Q: What does r2SCAN give for inverse perovskite Ca₃SnO (+1.5% biaxial strain in the (111) plane)?
A: The strain energy is 4.573 meV per atom and the mean in-plane stress (negative in compression) is 2.122 GPa.

Task: estimate the EAM (force field) result for Co₂Ni₃Ag [P4/mmm] (+1.5% biaxial strain in the (001) plane).
Answer: strain energy 1.557 meV per atom and mean in-plane stress (negative in compression) 1.294 GPa

Task: estimate the r2SCAN result for ordered In₀.₅Al₀.₅P₀.₅As₀.₅ [Pmm2] (+3% biaxial strain in the (001) plane).
Answer: strain energy 13.55 meV per atom and mean in-plane stress (negative in compression) 2.919 GPa

Task: estimate the PET-OMAD-S (machine-learned potential) result for LiNbO3-type ZnGeO₃ (+1% uniaxial strain along [11-20]).
Answer: strain energy 0.906 meV per atom and uniaxial stress (tension positive) 2.993 GPa

Q: What does PET-OMAD-S (machine-learned potential) give for IrSnTe₄ [C2/m] (+1.5% uniaxial strain along [001])?
A: The strain energy is 1.083 meV per atom and the uniaxial stress (tension positive) is 0.740 GPa.

Task: estimate the BLYP result for HfSeH₂ [R3m] (-2.25% biaxial strain in the (0001) plane).
Answer: strain energy 11.39 meV per atom and mean in-plane stress (negative in compression) -6.475 GPa

Q: What does PET-OMAD-S (machine-learned potential) give for CuIn₃Sb₂Te₂ [P4̄m2] (-2% uniaxial strain along [100])?
A: The strain energy is 2.072 meV per atom and the uniaxial stress (tension positive) is -1.028 GPa.

Task: estimate the CHGNet 0.3.0 (machine-learned potential) result for Si₃C [Imm2] (-4.5% biaxial strain in the (001) plane, other dimensions held).
Answer: strain energy 46.29 meV per atom and mean in-plane stress (negative in compression) -13.27 GPa

Q: What does r2SCAN give for MgLa₂SiO₆ [I4/m] (+1.2% biaxial strain in the (001) plane)?
A: The strain energy is 3.454 meV per atom and the mean in-plane stress (negative in compression) is 4.077 GPa.

Task: estimate the PBEsol+D3(BJ) result for RbNaS [P4/nmm] (-1% uniaxial strain along [001]).
Answer: strain energy 0.298 meV per atom and uniaxial stress (tension positive) -0.292 GPa

Q: What does rigid-ion Morse (force field) give for Ruddlesden-Popper Sr₂TiO₄ [I4/mmm] (+4.5% shear strain between [100] and [001])?
A: The strain energy is 4.239 meV per atom and the tangential stress is 2.180 GPa.

Q: What does CHGNet 0.3.0 (machine-learned potential) give for CaZrGeO₅ [C2/c] (+0.8% biaxial strain in the (001) plane)?
A: The strain energy is 0.835 meV per atom and the mean in-plane stress (negative in compression) is 1.158 GPa.

Q: What does r2SCAN give for ordered Cd₀.₇₅Zn₀.₂₅Se₀.₂₅Te₀.₇₅ [R3m] (-2.25% biaxial strain in the (10-10) plane)?
A: The strain energy is 7.267 meV per atom and the mean in-plane stress (negative in compression) is -1.631 GPa.

Task: estimate the PBEsol+D3(BJ) result for B3 MgSe (-2.4% biaxial strain in the (111) plane).
Answer: strain energy 7.878 meV per atom and mean in-plane stress (negative in compression) -2.080 GPa

Task: estimate the r2SCAN+SOC result for AuSiAs [R3m] (+3% uniaxial strain along [11-20]).
Answer: strain energy 6.061 meV per atom and uniaxial stress (tension positive) 2.798 GPa

Q: What does AM05 give for ordered Zr₀.₇₅Ti₀.₂₅O₂ [P4̄3m] (+0.8% biaxial strain in the (001) plane)?
A: The strain energy is 1.582 meV per atom and the mean in-plane stress (negative in compression) is 3.275 GPa.

Task: estimate the PBEsol result for HgBe₃S₂Se₂ [Pmm2] (+0.8% biaxial strain in the (001) plane).
Answer: strain energy 0.790 meV per atom and mean in-plane stress (negative in compression) 0.875 GPa

Task: estimate the rev-vdW-DF2 result for α-cristobalite GeO2 [P41212] (-1.5% biaxial strain in the (100) plane).
Answer: strain energy 1.315 meV per atom and mean in-plane stress (negative in compression) -1.003 GPa

Task: estimate the GFN1-xTB (tight binding) result for ordered In₀.₅Ga₀.₅As₀.₇₅Sb₀.₂₅ [P3m1] (+1.6% uniaxial strain along [1-100], other dimensions held).
Answer: strain energy 1.436 meV per atom and uniaxial stress (tension positive) 1.124 GPa

Task: estimate the LDA result for AlSCl [P3m1] (+0.5% uniaxial strain along [1-100]).
Answer: strain energy 0.050 meV per atom and uniaxial stress (tension positive) 0.413 GPa

Q: What does MACE-MPA-0 (machine-learned potential) give for RhSn2 [I4/mcm] (+1% biaxial strain in the (110) plane)?
A: The strain energy is 2.540 meV per atom and the mean in-plane stress (negative in compression) is 1.973 GPa.

Q: What does PET-OMAD-S+D3(BJ) (machine-learned potential) give for HgMgSe2 [Pmc21] (+1.2% biaxial strain in the (001) plane)?
A: The strain energy is 1.729 meV per atom and the mean in-plane stress (negative in compression) is 0.865 GPa.

Q: What does SevenNet-l3i5 (machine-learned potential) give for NiPtAl₂ [P4/mmm] (+1.6% uniaxial strain along [001]) (remark: doubtful: it relaxed to a cell whose proportions differ from the given one's by over 8%)?
A: The strain energy is 1.020 meV per atom and the uniaxial stress (tension positive) is 1.576 GPa.

Q: What does r2SCAN give for In₅GaP₄Sb₂ [C222] (+0.5% uniaxial strain along [010])?
A: The strain energy is 0.120 meV per atom and the uniaxial stress (tension positive) is 0.279 GPa.

Task: estimate the LDA result for powellite (CaMoO₄) (+2% biaxial strain in the (001) plane).
Answer: strain energy 5.778 meV per atom and mean in-plane stress (negative in compression) 3.616 GPa

Q: What does PBEsol give for BeH₂ [I4̄2d] (-1.2% uniaxial strain along [100])?
A: The strain energy is 0.315 meV per atom and the uniaxial stress (tension positive) is -0.739 GPa.

Task: estimate the Stillinger-Weber (force field) result for Cd5S4Se [Cm] (+4.5% uniaxial strain along [010], other dimensions held).
Answer: strain energy 17.25 meV per atom and uniaxial stress (tension positive) 4.690 GPa

Task: estimate the SevenNet-l3i5+D3(BJ) (machine-learned potential) result for ordered Sc₀.₂₅Ga₀.₂₅Al₀.₅N [Cm] (-3% uniaxial strain along [001], other dimensions held).
Answer: strain energy 9.599 meV per atom and uniaxial stress (tension positive) -8.922 GPa

Task: estimate the PET-MAD-S 1.6 (machine-learned potential) result for zinc-blende CdTe [F-43m] (+0.5% uniaxial strain along [111]).
Answer: strain energy 0.019 meV per atom and uniaxial stress (tension positive) 0.129 GPa

Task: estimate the PBEsol result for CuCdGaS₃ [Cm] (-3% biaxial strain in the (001) plane).
Answer: strain energy 11.40 meV per atom and mean in-plane stress (negative in compression) -3.026 GPa

Task: estimate the PET-MAD-S 1.6 (machine-learned potential) result for Cs2La2SSe3 [P3m1] (+1.5% biaxial strain in the (0001) plane).
Answer: strain energy 3.433 meV per atom and mean in-plane stress (negative in compression) 1.022 GPa

Q: What does r2SCAN give for Ga₂SeTe₂ [Cc] (-1% biaxial strain in the (010) plane)?
A: The strain energy is 1.158 meV per atom and the mean in-plane stress (negative in compression) is -0.620 GPa.